| crystal | space group | method | volume per atom [Å³/atom] |
|---|---|---|---|
| Au$_{2}$HgGeS$_{4}$ | Pmn2$_{1}$ | r2SCAN | 23.6 |
| Ti$_{5}$Ni$_{3}$ | Im$\bar{3}$m | r2SCAN | 14.0 |
| Ni$_{2}$CuIn | I$\bar{4}$m2 | PBEsol | 12.8 |
| MgNi$_{6}$As$_{4}$ | P$\bar{6}$m2 | PBEsol | 13.2 |
| HfZrMoZn | P4mm | r2SCAN | 18.4 |
| Zr2TiNbN4 | P-6m2 | r2SCAN | 11.0 |
| Hf$_{2}$NbWC$_{3}$ | P$\bar{1}$ | PET-OMAD-S (machine-learned potential) | 12.8 |
| Bi$_{2}$Si$_{2}$O$_{7}$ | C2/m | PBEsol | 13.9 |